First-principles data

According to r2SCAN meta-GGA, trigonal C1 In1 La1 N2 O2 [P3m1, trigonal] (cell parameters taken from LaYCN₂O₂) has an average nearest-neighbor distance ⟨dNN⟩ of 1.834 Å and a mean distance between the indium site and the 4 closest atoms of 2.276 Å.